At the DFT (r2SCAN) level, tetragonal Sc4HfTiIn6 (I4/mmm, tetragonal) shows an enthalpy of formation of -0.5 eV per atom.

At the r2SCAN+D3(BJ) level, MgSnAsSb (R3m) shows an atomic volume of 30 Å3/atom.

According to hybrid DFT (HSE06), Y2Ni2Te (P-6m2) (+1% biaxial strain in the (0001) plane) has a lowest zone-center optical phonon frequency (negative if imaginary) of 62.91 cm-1.

At the DFT (r2SCAN) level, tetragonal ordered Ca0.25Sr0.75S (P4/mmm, tetragonal) (+1.5% isotropic strain within the (100) plane) shows a low-frequency dielectric constant of 12.

At the hybrid DFT (HSE06) level, CsCl-type PdIn (+2.25% [111] uniaxial strain) shows an electronic DOS in a window of about ±0.2 eV centered on the Fermi energy of 0.266 states/eV per atom, a mean carrier speed at the Fermi energy of 12.94 10⁵ m/s, a strain energy per atom of 4.703 meV per atom and a uniaxial stress (tension positive) of 2.809 GPa.

At the DFT (PBEsol) level, tetragonal ZrPbO4 (I4_1md, tetragonal) shows an electron effective mass of 0.27 m0.

According to DFT (r2SCAN), cubic CaIn2O4 (Fd-3m, cubic) (-2.4% isotropic strain within the (001) plane) (remark: without LO-TO splitting) has an ω_max(Γ) of 607 cm-1.

At the r2SCAN+SOC level, Ti5Ge (Cmmm) shows an atomic volume of 16 Å3/atom.